Simulation summary

formula, space group, theory, remark, result
Na2MgMnCl6, R3, r2SCAN+U, -, electron mass m* in the basal (ab) plane 10 m₀
SnCuSeF, "P4/nmm, tetragonal", HSE06, -, theoretical band gap 1.26 eV
FeMg30BiO32, "P4/mmm, tetragonal", r2SCAN+U, -, magnetization 0.057 T
SnZn5Ni6, "Cmmm, orthorhombic", r2SCAN, -, Ni 3d orbital occupancy per atom 9.0; centroid of the occupied Ni 3d PDOS (EF = 0) -1.93 eV; Zn 3d orbital occupancy per atom 10; centroid of the occupied Zn 3d PDOS (EF = 0) -7.58 eV; Sn 5s orbital occupancy per atom 1.5; centroid of the occupied Sn 5s PDOS (EF = 0) -8.82 eV
C19H14O2, "P-1, triclinic", r2SCAN+rVV10 shifted to the HSE06 gap, -, absorption threshold for vertical transitions at α = 1 μm⁻¹ 4.38 eV; theoretical optical absorption onset relative to Eg 0.10 eV; absorption threshold for vertical transitions at α = 10 μm⁻¹ 4.68 eV; coefficient of direct absorption for 589 nm light 0.00 per μm; theoretical maximum power conversion efficiency of a 0.5 μm thick solar cell from direct absorption 0.0 %
NbTeSe4, "C2/c, monoclinic", r2SCAN+rVV10, -, Nb 4d orbital occupancy per atom 4.1; Te 5s orbital occupancy per atom 1.9; centroid of the occupied Te 5s PDOS (EF = 0) -10.74 eV; Te 5p orbital occupancy per atom 4.0; centroid of the occupied Te 5p PDOS (EF = 0) -2.28 eV; Se 4p orbital occupancy per atom 4.2
Al4Zn3Sr2Ge, "P-4m2, tetragonal", r2SCAN, -, E_form -0.32 eV/atom
Y6CaS8, "Fm-3m, cubic", r2SCAN, -, volume 22.5 Å3/atom
In3ZnSr, "I4mm, tetragonal", r2SCAN, -, E_form -0.42 eV/atom
Cs6Au2HCl3, C2/m, r2SCAN+rVV10, -, ⟨V_Bader⟩(Cs) 40.6 Å3; ⟨V_Bader⟩(Au) 49.1 Å3; ⟨V_Bader⟩(H) 25.0 Å3; ⟨V_Bader⟩(Cl) 39.6 Å3
CaCd3C4O12, "R32, rhombohedral", r2SCAN, -, E_form -1.71 eV/atom
Cu3NiCr8S16, R3m, r2SCAN, "metallic, and in good metals electrons carry most of the heat", bulk-to-shear modulus ratio 2.56; longitudinal wave velocity 5.89 km/s; shear wave velocity 2.99 km/s; average acoustic velocity 3.35 km/s; Debye temperature 388 K; minimum lattice thermal conductivity κ_min 1.0 W/(m K)
NiMgSrF6, "P-31c, trigonal", r2SCAN+U, -, ⟨V_Bader⟩(Sr) 17.6 Å3; ⟨V_Bader⟩(Mg) 4.4 Å3; ⟨V_Bader⟩(Ni) 8.8 Å3; ⟨V_Bader⟩(F) 15.5 Å3
C7H12N2O2, "P-1, triclinic", r2SCAN+rVV10 shifted to the HSE06 gap, -, principal refractive index at 589 nm (41° from a) 1.55; principal refractive index at 589 nm (25° from b) 1.64; principal refractive index at 589 nm (axis inclined 26° to c) 1.74
Fe5W, "F-43m, cubic", r2SCAN, -, ⟨q_Bader⟩(W) 0.31 e; ⟨q_Bader⟩(Fe) -0.06 e
Ga4Pt2CaSr, "Amm2, orthorhombic", r2SCAN, -, ⟨V_Bader⟩(Sr) 18.4 Å3; ⟨V_Bader⟩(Ca) 14.5 Å3; ⟨V_Bader⟩(Pt) 26.2 Å3; ⟨V_Bader⟩(Ga) 19.7 Å3
In3PdRu2Sc3, "P-62m, hexagonal", r2SCAN, -, CIE 1976 lightness 76; CIELAB red-green coordinate a* 1; colour coordinate b* -2; CIELAB chroma C* 2
RbCsGeO2S, "C2/m, monoclinic", r2SCAN, -, EFG tensor eigenvalue Vzz for Cs 2.19 ×10²¹ V/m²; EFG asymmetry parameter η at the Cs site 0.80; Cs quadrupolar coupling magnitude 0.182 MHz; max. NQR freq. (Cs) 0.036 MHz; EFG tensor eigenvalue Vzz for Rb 7.16 ×10²¹ V/m²; EFG asymmetry parameter η at the Rb site 0.12
AgPd5Fe4, "P4/mmm, tetragonal", r2SCAN, -, E_form -0.11 eV/atom
GaInZnTe2S2, "C2, monoclinic", r2SCAN+rVV10, -, ⟨V_Bader⟩(Zn) 15.3 Å3; ⟨V_Bader⟩(In) 21.6 Å3; ⟨V_Bader⟩(Ga) 15.0 Å3; ⟨V_Bader⟩(Te) 39.3 Å3; ⟨V_Bader⟩(S) 29.8 Å3
GaVSc2N, "P4/mmm, tetragonal", r2SCAN, -, shortest V–N bond length 2.02 Å; shortest Sc–N bond length 2.18 Å; shortest Sc–Ga bond length 2.97 Å
VSc3Na4O8, "R-3m, rhombohedral", r2SCAN+U, -, ⟨V_Bader⟩(Na) 7.8 Å3; ⟨V_Bader⟩(Sc) 8.3 Å3; ⟨V_Bader⟩(V) 8.3 Å3; ⟨V_Bader⟩(O) 14.7 Å3
TlNpS2O8, "C2/m, monoclinic", r2SCAN, -, E_form -1.94 eV/atom
Zn2PdTi5, "I4/mmm, tetragonal", r2SCAN, -, theoretical band gap 0.00 eV